DFT results

When a boron antisite on the nitrogen site in h-BN (at the measured lattice, charge +1, spin 1/2, about C1 symmetry, nucleus: B with 3 N at 1.44 to 1.47 Å, 4.14 Å from the atom with the most spin) is calculated with r²SCAN on HSE06 geometries (remark: the state is in doubt; in a test radical the isotropic part was over 25% off the all-electron value), the isotropic ¹¹B hyperfine coupling constant is 8.52 MHz and the dipolar hyperfine coupling T of ¹¹B (A∥ = a_iso + 2T) is 1.60 MHz.